DFT results

* aqueous species CrF(OH)3(H2O)2⁻, octahedral, spin multiplicity 4: B3LYP-D4/C-PCM with 12 explicit outer waters mean bond length from Cr to F 1.970 Å, mean bond length from Cr to hydroxide 1.951 Å, mean bond length from Cr to water 2.089 Å, number of hydrogen bonds donated to the outer waters 5, number of hydrogen bonds accepted from the outer waters 9
* aqueous [CrF2(OH)2(H2O)2]⁻, octahedral, quartet: B3LYP-D4/C-PCM with 12 explicit outer waters mean bond length from Cr to F 1.929 Å, mean bond length from Cr to hydroxide 1.953 Å, mean bond length from Cr to water 2.077 Å, number of hydrogen bonds donated to the outer waters 6, number of hydrogen bonds accepted from the outer waters 7
* aqueous [CrF4(OH)(H2O)]²⁻, octahedral, quartet: B3LYP-D4/C-PCM with 12 explicit outer waters mean bond length from Cr to F 1.935 Å, mean bond length from Cr to hydroxide 1.940 Å, mean bond length from Cr to water 2.091 Å, number of hydrogen bonds donated to the outer waters 3, number of hydrogen bonds accepted from the outer waters 9
* aqueous [CrF(OH)(H2O)4]⁺, octahedral, quartet: B3LYP-D4/C-PCM with 12 explicit outer waters mean bond length from Cr to F 1.909 Å, mean bond length from Cr to hydroxide 1.924 Å, mean bond length from Cr to water 2.031 Å, number of hydrogen bonds donated to the outer waters 8, number of hydrogen bonds accepted from the outer waters 4